DFT results

Ga3AlP4 (Amm2), In substituting for Ga (site 2 of 2), 1 in 12; PBE+D3(BJ) (remark: doubtful: it includes the strain energy of another functional's geometry); ΔE_sub: 0.58 eV
Hf3AlN (Cmcm, no. 63), Cl at the N position (Cl_N), 1 out of 6; MACE-MPA-0 (machine-learned potential); ΔE_sub: 3.77 eV
hexagonal close-packed Os, substitutional Ir atom (Ir_Os), 1 out of 36; DFT (r2SCAN); ΔE_sub: -0.06 eV
WSSe (P3m1, no. 156), As at the S position (As_S) (site 3 of 4), 1 out of 12; DFT (LDA) (remark: doubtful: it includes the strain energy of another functional's geometry); ΔE_sub: 2.03 eV
Ag6InSn (P4/mmm, no. 123), As at the Sn position (As_Sn), 1 out of 4; DFT (PBE) (remark: doubtful); ΔE_sub: 0.34 eV
NbAsP (C2/m, no. 12), Se at the P position (Se_P), 1 out of 12; DFT (LDA) (remark: doubtful: it includes the strain energy of another functional's geometry); ΔE_sub: 0.07 eV
Mg2Sc (P63/mmc), Li substituting for Mg, 1 in 16; DFT (PBEsol); ΔE_sub: 0.17 eV
SrPd2As2 (I4/mmm, no. 139), Sn at the As position (Sn_As), 1 out of 10; PET-OMAD-S (machine-learned potential); ΔE_sub: 0.11 eV
CdSiN2 (R3m), Cu substituting for Cd, 1 in 7; PW91 (remark: doubtful: it includes the strain energy of another functional's geometry); ΔE_sub: 0.07 eV
NiCu2Al3 (P2/m, no. 10), Co at the Ni position (Co_Ni), 1 out of 4; DFT (PBE); ΔE_sub: 0.05 eV
Ge3Si3N8 (P-6, no. 174), O at the N position (O_N) (next to 1 Ge and 2 Si), 1 out of 24; DFT (PBE); ΔE_sub: -0.11 eV
InGa3Al2P6 (Pmm2), Pb substituting for Al, 1 in 4; DFT (LDA) (remark: doubtful: it includes the strain energy of another functional's geometry); ΔE_sub: 2.52 eV
Al5BN6 (R3, no. 146), Si at the B position (Si_B), 1 out of 4; DFT (LDA) (remark: doubtful: it includes the strain energy of another functional's geometry); ΔE_sub: 1.48 eV
Ti4S2Se3Te3 (P3m1, no. 156), Br at the Te position (Br_Te) (site 3 of 3), 1 out of 9; DFT (LDA) (remark: doubtful: it includes the strain energy of another functional's geometry); ΔE_sub: -1.49 eV
SrHfCO (R3m), P substituting for O, 1 in 7; DFT (LDA) (remark: doubtful: it includes the strain energy of another functional's geometry); ΔE_sub: 5.60 eV
GaSe, Te at the Se position (Te_Se) in a sheet, 1 out of 18; PET-OMat-S (machine-learned potential); ΔE_sub: 0.51 eV
Al3PAsSb (Cm, no. 8), Ge at the Sb position (Ge_Sb), 1 out of 6; DFT (PBEsol) (remark: doubtful); ΔE_sub: 0.64 eV
LiSiNO (Pca21), Mn substituting for Li, 1 in 8; DFT (r2SCAN) (remark: doubtful: it includes the strain energy of another functional's geometry); ΔE_sub: 3.89 eV
trigonal Se (P3121), P substituting for Se, 1 in 27; PBE+D3(BJ) (remark: doubtful: it includes the strain energy of another functional's geometry); ΔE_sub: 0.29 eV
SrCu4As2 (R-3m, no. 166), Lu at the Sr position (Lu_Sr), 1 out of 4; DFT (r2SCAN); ΔE_sub: 0.41 eV
IrCoCuAl3 (P4mm, no. 99), Cd at the Al position (Cd_Al) (next to 4 Cu and 4 Ir), 1 out of 12; r²SCAN+rVV10 (remark: doubtful: it includes the strain energy of another functional's geometry); ΔE_sub: 1.70 eV
LaBiAl2O6 (R32, no. 155), Ti at the Bi position (Ti_Bi), 1 out of 4; DFT (PBEsol); ΔE_sub: -1.73 eV
Al3PAs2 (Imm2, no. 44), Ge at the P position (Ge_P), 1 out of 5; DFT (PBE) (remark: doubtful: it includes the strain energy of another functional's geometry); ΔE_sub: 2.30 eV
Sn3GeO8 (Immm, no. 71), H at the O position (H_O) (site 1 of 3), 1 out of 16; DFT (LDA) (remark: doubtful: it includes the strain energy of another functional's geometry); ΔE_sub: 4.57 eV
2H-MoS2, Bi at the S position (Bi_S), 1-in-16 doping, with +3.6% equibiaxial strain parallel to (0001); SCAN (remark: doubtful: it includes the strain energy of another functional's geometry); ΔE_sub: 2.51 eV
InGaS2 (P63mc, no. 186), Pb at the In position (Pb_In), 1 out of 8; PBE+D3(BJ); ΔE_sub: 1.58 eV
AgInS2 (Fdd2, no. 43), Zn at the Ag position (Zn_Ag), 1-in-8 doping, with -1% equibiaxial strain parallel to (110); PET-MAD-S 1.6 (machine-learned potential); ΔE_sub: -0.75 eV
Li2ZnSi3 (Cm, no. 8), As at the Si position (As_Si) (next to 3 Li and 4 Si), 1 out of 12; DFT (PBE); ΔE_sub: 0.13 eV
SnSi3CGe3 (Pmm2, no. 25), In at the Sn position (In_Sn), 1 out of 4; DFT (r2SCAN); ΔE_sub: -0.19 eV
WMoSe3Te (P3m1, no. 156), As at the Te position (As_Te) (next to 3 Mo), 1 out of 6; PBE+D3(BJ); ΔE_sub: 0.65 eV
Th3Al2 (P4/mbm, no. 127), Sr at the Th position (Sr_Th) (14-fold site), 1 out of 18; DFT (r2SCAN) (remark: doubtful: the cell's symmetry or starting geometry may have kept it from a lower structure); ΔE_sub: 0.80 eV
Sc5AlN6 (P2/m, no. 10), C at the N position (C_N) (site 2 of 4), 1 out of 12; DFT (LDA) (remark: doubtful: it includes the strain energy of another functional's geometry); ΔE_sub: 4.61 eV